DFT results

Within HSE06-D3//r2SCAN+rVV10, Si(OEt)4 adsorbed on fluorinated monoclinic HfO2(001), with 7.6 bridging F per nm² (coverage 0.95 per nm², reacted: split into SiC6H15O3 (on Hf and O) and C2H5O (on Hf), 1 Si-O bond opened) (remark: not checked against measurements; one of several forms of this termination; the surface is metastable, as it has a lower form; other products may be lower) is found to have a reactive adsorption energy from the gas (negative if exothermic) of -2.57 eV. Within RPBE-D3//r2SCAN+rVV10, CO adsorbed on amorphous SiO2 with 2.1 OSiMe3 and 2.1 OH per nm² (coverage 0.69 per nm², reacted: C2H3O (with CH3 from the surface, on Si)) (remark: not checked against measurements; one small patch, and a learned potential made the glass; the surface is metastable, as it has a lower form; other products may be lower) is found to have a reactive adsorption energy from the gas (negative if exothermic) of -0.15 eV. acetone adsorbed on hydroxylated anatase TiO2(001), with 4.7 terminal OH per nm² (coverage 0.78 per nm², reacted: C3H7O2 (with OH from the surface, on Ti)) was studied in HSE06-D3//r2SCAN+rVV10 (remark: not checked against measurements; the real surface's reconstruction is left out; other products may be lower), where its reactive adsorption energy from the gas (negative if exothermic) equals -0.95 eV. CF2 adsorbed on silicon (100)-(2×1) terminated with one F per dimer atom (coverage 0.85 per nm², reacted: its C on 2 Si, inserted into a surface bond, and in the surface 1 Si-Si bond opened) was studied in ωB97M-V//r2SCAN+rVV10 (remark: not checked against measurements; other products may be lower), where its reactive adsorption energy from the gas (negative if exothermic) equals -2.49 eV. Within ωB97M-V//r2SCAN+rVV10, SiHCl3 adsorbate on a bare α-Al2O3(0001) slab (coverage 0.73 per nm², reacted: split into SiHCl2 (on Al and O) and Cl (on Al), 1 Si-Cl bond opened) (remark: not checked against measurements; other products may be lower) is found to have a reactive adsorption energy from the gas (negative if exothermic) of -2.09 eV. SiH3(NMe2) adsorbed on Ru(0001), with a quarter layer of O in hcp hollows (2×2) (coverage 0.99 per nm², reacted: split into SiC2H7N (on Ru) and 2 × H (on Ru), 2 Si-H bonds opened) was studied in rev-vdW-DF2 (remark: not checked against measurements; other products may be lower), where its reactive adsorption energy from the gas (negative if exothermic) equals -2.84 eV. Within rev-vdW-DF2//r2SCAN+rVV10, SiH2I2/fluorinated β-Ga2O3(010) (F_t 2.9 nm⁻², F_br 8.7 nm⁻²) (coverage 0.73 per nm², reacted: split into SiH2FI (with F from the surface, on Ga) and I (on Ga), 1 I-Si bond opened) (remark: not checked against measurements; the surface is metastable, as it has a lower form; other products may be lower) is found to have a reactive adsorption energy from the gas (negative if exothermic) of -1.85 eV. Within HSE06-D3//r2SCAN+rVV10, SiH3(NMe2) adsorbed on bare Si0.5Ge0.5(100), with buckled dimers (p(2×2)) (coverage 0.82 per nm², reacted: split into SiH3 (on Ge) and C2H6N (on Si), 1 Si-N bond opened) (remark: the same calculation in r2SCAN+rVV10 missed its lab check; one random arrangement of the alloy; other products may be lower) is found to have a reactive adsorption energy from the gas (negative if exothermic) of -2.21 eV. Within RPBE-D3//r2SCAN+rVV10, SiH2(NEt2)2 adsorbed on fluorinated wurtzite ZnO(10-10), with 11.9 F per nm² (coverage 0.50 per nm², reacted: its Si on 1 F, rearranged, and in the adsorbate 1 Si-H bond opened and 1 N-H bond formed, and in the surface 1 Zn-F bond opened and 1 Zn-F bond formed) (remark: not checked against measurements; electrons probably enter the slab's conduction band, so it's sensitive to the cell and method; the surface is metastable, as it has a lower form; other products may be lower) is found to have a reactive adsorption energy from the gas (negative if exothermic) of -1.88 eV.